Computed values

A (100) slab of cubic barium aluminum niobate [Fm-3m, cubic] was studied in DFT (r2SCAN), where its surface energy γ equals 1.27 J/m².

orthorhombic Rb6Cr7Te10 [Amm2, orthorhombic] was studied in DFT (r2SCAN) (remark: with spin-orbit coupling), where its energy relative to the most stable decomposition products equals 41 meV/atom.

monoclinic Ti2PoO6 [C2, monoclinic] was studied in HSE06, of the electrons alone, at long wavelengths, where its birefringence Δn equals 0.059 and its real part of the refractive index equals 2.346.

trigonal Ra7BaPd2Te2 [P-3m1, trigonal] was studied in r2SCAN+rVV10, where its shear modulus μ equals 6 GPa and its modulus of elasticity equals 16 GPa.

BaAu2SnS4 [I222] was studied in r2SCAN+rVV10, where its shear modulus μ equals 12 GPa and its modulus of elasticity equals 32 GPa.

Within r2SCAN+rVV10, a (0001) slab of trigonal SbAsTe2Se [P3m1, trigonal] is found to have a surface energy γ of 0.16 J/m².

tetragonal YCoGe [P4/nmm, tetragonal] was studied in DFT (r2SCAN), where its average volume per atom equals 18.6 Å^3/atom.

Within r2SCAN+D4, orthorhombic tungsten sulfide selenide [Pnnm, orthorhombic] is found to have an E_form of -0.77 eV per atom.

trigonal CuRhTe2 [P-3m1, trigonal] was studied in DFT (r2SCAN), where its resistivity ρ at 300 K equals 35.6 uOhm cm.

Within r2SCAN+rVV10, a (211) slab of tetragonal ordered Hf0.5Ti2.5Te [P-4m2, tetragonal] is found to have a surface energy γ of 1.41 J/m².

Within DFT (r2SCAN), monoclinic LaY(BO3)2 [P2_1/c, monoclinic] is found to have a density of 4.90 g cm⁻³, an energy relative to the most stable decomposition products of 35 meV/atom and a cohesive energy of 7.07 eV per atom.

Within HSE06 with spin-orbit coupling, trigonal Ge2Bi2Po3Te2 [P-3m1, trigonal] is found to have a HSE06 band gap reduction due to spin-orbit coupling of 0.65 eV.

cubic ordered CdSe0.25S0.75 [P-43m, cubic] (temperature: 300, grain: 50) was studied in DFT (r2SCAN), where its lattice thermal conductivity along the c axis at room temperature (BTE, r2SCAN) equals 8.83 W/(m K) and its proportion of κ_lat remaining with grain-boundary scattering in 50 nm grains at room temperature (r²SCAN meta-GGA) equals 32 %.

Within hybrid DFT (HSE06), orthorhombic Zn9Ga4Te11 [Pmm2, orthorhombic] is found to have a theoretical band-gap energy of 0.91 eV.

tetragonal La5Ge3N [P4/ncc, tetragonal] was studied in DFT (PBEsol), where its density equals 6.60 g cm⁻³, its energy relative to the most stable decomposition products equals 4 meV/atom and its N(EF) equals 0.42 per eV per atom.

Within DFT (r2SCAN), Sc3Pt2AuSnSb2 [P3m1] is found to have an average volume per atom of 21.7 Å^3/atom.

Within r2SCAN+rVV10, tetragonal KIn2PTe2 [P-4m2, tetragonal] is found to have a total magnetic moment per atom of 0.00 μB/atom.

Within DFT (r2SCAN), rhombohedral Mg3AlHfTi3N8 [R-3m, rhombohedral] is found to have a density of 5.64 g cm⁻³, an energy relative to the most stable decomposition products of 69 meV/atom, a cohesive energy of 5.80 eV per atom and a N(EF) of 0.16 per eV per atom.

The (012) surface of CaCuP3 [P212121] was studied in DFT (r2SCAN), where its surface energy γ equals 0.64 J/m².

Within the Bethe-Salpeter equation (on r2SCAN's bands), Cs4Sn2Br3Cl9 [P4mm] (gap: G0W0) is found to have a Bethe-Salpeter binding energy Eb of the first singlet exciton of 1.292 eV, an E(first bright exciton) − E(S1) of 378 meV, a first bright exciton's total oscillator strength of 0.09 per nm³, a first bright exciton's oscillator strength in its most strongly absorbed polarisation of 0.1 per nm³ and an exciton singlet–triplet splitting of 219.7 meV.

Within DFT (PBEsol), tetragonal Mg5Al16O3 [I4/mmm, tetragonal] is found to have an E_form of -0.63 eV per atom.

Within DFT (PBEsol), tetragonal Nb5BeSi2 [I4/mcm, tetragonal] is found to have a bulk modulus B0 of 198 GPa.

AlTi(BO3)2 [P2/c] was studied in r2SCAN+U, where its average volume per atom equals 8.7 Å^3/atom.

Within DFT (r2SCAN), Tl4ZnNb2O8 [C2/m] is found to have a theoretical Kane energy at the minimum direct band gap of 0.22 eV.